Computed values

Crystal; Space group; Method; Result
CaMn2F10; C2, no. 5; r2SCAN+U; heat of formation -2.87 eV/atom
Sb2TeSe2; R3m, no. 160; r2SCAN+rVV10; "ρ 6.05 g/cc; energy above the lowest-energy combination of other phases 9 meV per atom; E_coh per atom 2.93 eV/atom"
LuCoTe; F-43m; HSE06; theoretical energy band gap 1.21 eV
Li2Ce2MgIr2; Cmmm, no. 65; r2SCAN; heat of formation -0.42 eV/atom
GdZnGa; P63mc; r2SCAN; heat of formation -0.63 eV/atom
Cs2NaAcI6; C2/m, no. 12; r2SCAN+rVV10; V/N 47.7 Å³/atom
V2O5; C2; r2SCAN; magnetic moment per atom 0.00 Bohr magnetons per atom
Y2Mo3Al; P63/mmc, no. 194; PBE; V/N 19.8 Å³/atom